triclinic Ni3B (space group P1), substitutional Cu impurity at the Ni site (Cu_{Ni}) (next to 3 B and 10 Ni), site fraction 1/24 by AM05 => density of states within about 0.4 eV of the Fermi level 0.823 states/eV per atom
211 MAX phase Nb2AlC, substitutional Sn impurity at the Al site (Sn_{Al}), doped with 25% tin by AM05+SOC => density of states within about 0.4 eV of the Fermi level 0.424 states/eV per atom
orthorhombic Si5Ge2Sn3 (space group Imm2), substitutional S impurity at the Ge site (S_{Ge}) (next to 4 Sn), site fraction 1/6 by DFT (PBEsol) => density of states within about 0.4 eV of the Fermi level 0.110 states/eV per atom
NbMo11Al4 (space group Amm2), neutral Nb-on-Mo antisite (site 1 of 6), 32-atom cell by hybrid DFT (HSE06) => density of states within about 0.4 eV of the Fermi level 0.305 states/eV per atom
trigonal Ta2WVS8 (space group P3m1) by DFT (PBEsol) => density of states within about 0.4 eV of the Fermi level 0.439 states/eV per atom, spin polarisation near the Fermi level -10.62 %, largest spin moment on one atom 1.122 μB
A15 Mo3Pt, substitutional W impurity at the Mo site (W_{Mo}), site fraction 1/24 by rev-vdW-DF2 => density of states within about 0.4 eV of the Fermi level 1.019 states/eV per atom
cubic Cu3PS4 (space group P-43m), neutral S-on-Cu antisite (S_{Cu}), supercell of 32 atoms by hybrid DFT (HSE06) (remark: doubtful: the run may have ended in a false, metastable or unconverged electronic or spin state) => density of states within about 0.4 eV of the Fermi level 0.154 states/eV per atom
hexagonal Ag2In (space group P-62m), substitutional Cd impurity at the In site (Cd_{In}) (site 1 of 2), doped with 16.7% cadmium by DFT (r2SCAN) (remark: doubtful: the k-mesh, or the interpolation on it, may be too coarse) => density of states within about 0.4 eV of the Fermi level 0.222 states/eV per atom
Zr2AgS4 (space group I41/amd), Hf substituting for Zr, 1 in 8 by DFT (r2SCAN) => density of states within about 0.4 eV of the Fermi level 0.386 states/eV per atom
tetragonal La2ScPt2 (space group P4/mbm), substitutional Co impurity at the Pt site (Co_{Pt}), site fraction 1/12 by hybrid DFT (HSE06) => density of states within about 0.4 eV of the Fermi level 0.794 states/eV per atom
rhombohedral IrRh (space group R-3m), neutral Ir vacancy (V_{Ir}), supercell of 32 atoms by r²SCAN+D3(BJ)-ATM => density of states within about 0.4 eV of the Fermi level 1.094 states/eV per atom
monoclinic Ti6VFe2Pt3N3 (space group C2/m) by DFT (PBEsol) (remark: doubtful: it relaxed to a cell whose proportions differ from the given one's by over 8%) => density of states within about 0.4 eV of the Fermi level 0.830 states/eV per atom, spin polarisation near the Fermi level 1.46 %, largest spin moment on one atom 0.660 μB, energy of mixing from Ti2VPtN and Ti2FePtN in the P4/mmm structure 0.639 meV/atom
orthorhombic HfTaW2Si2 (space group Fmm2), substitutional Ti impurity at the W site (Ti_{W}), doped with 12.5% titanium by vdW-DF2 => density of states within about 0.4 eV of the Fermi level 0.668 states/eV per atom
tetragonal MnNi3 (space group I4/mmm) by DFT (r2SCAN) (remark: not the ground state) => density of states within about 0.4 eV of the Fermi level 0.877 states/eV per atom, largest spin moment on one atom 3.600 μB; vs expt.: MnNi3 (Pm-3m): ordered moment = 3.2 μB (for Mn, ordered alloy)
Ti2Co3Al3 (space group P4mm), Pb substituting for Al (12-fold site), 1 in 12 by DFT-LDA => density of states within about 0.4 eV of the Fermi level 0.672 states/eV per atom
trigonal HfZr3Sn2N2 (space group P3m1), substitutional Ti impurity at the Zr site (Ti_{Zr}) (site 1 of 3), site fraction 1/12 by hybrid DFT (HSE06) (remark: doubtful) => density of states within about 0.4 eV of the Fermi level 0.410 states/eV per atom
orthorhombic FePd7 (space group Fmmm), substitutional Pt impurity at the Pd site (Pt_{Pd}) (next to 12 Pd), site fraction 1/28 by r²SCAN+rVV10 => density of states within about 0.4 eV of the Fermi level 0.881 states/eV per atom, spin polarisation near the Fermi level -31.67 %, net spin moment of the cell 23.4 μB, largest spin moment on one atom 3.606 μB
orthorhombic Ba2CuGeSi2 (space group Fmmm), neutral Cu vacancy (V_{Cu}), supercell of 24 atoms by HISS => density of states within about 0.4 eV of the Fermi level 0.249 states/eV per atom
9R-BaRuO3 (space group R-3m), substitutional In impurity at the Ru site (In_{Ru}) (site 1 of 2), site fraction 1/6 by optPBE-vdW => density of states within about 0.4 eV of the Fermi level 0.588 states/eV per atom
rhombohedral PtNi2Cu3 (space group R-3m) by DFT (PBEsol) => density of states within about 0.4 eV of the Fermi level 1.078 states/eV per atom, spin polarisation near the Fermi level -26.30 %, shear modulus (Hill average) 71.20 GPa, Young's modulus (Hill average) 191.5 GPa, elastic constant C11 324.5 GPa, elastic constant C12 174.5 GPa
rhombohedral Ag7In6 (space group R-3m) by DFT (r2SCAN) (remark: doubtful) => density of states within about 0.4 eV of the Fermi level 0.337 states/eV per atom
orthorhombic Ta2NbMoB4 (space group Amm2), neutral B vacancy (V_{B}) (site 1 of 3), supercell of 24 atoms by DFT (PBEsol) => density of states within about 0.4 eV of the Fermi level 0.278 states/eV per atom
Nb2CSb (space group R-3m), Sn substituting for Sb, 1 in 13 by DFT (PBEsol) => density of states within about 0.4 eV of the Fermi level 0.641 states/eV per atom
tetragonal La2Ni4GeSi3 (space group P-4m2), neutral Ge-on-Si antisite (Ge_{Si}) (4-fold site), supercell of 30 atoms by DFT-LDA => density of states within about 0.4 eV of the Fermi level 0.641 states/eV per atom